Q: What does HSE03 give for TaSbO5 in Amm2 (remark: doubtful: it includes the strain energy of another functional's geometry)?
A: The energy relative to the Pmma order is -4.445 meV/atom.

Task: estimate the DFT (PBE) result for ordered Si0.5Ge0.5 in #15 (remark: doubtful: it includes the strain energy of another functional's geometry).
Answer: energy relative to the Pmma order -3.831 meV/atom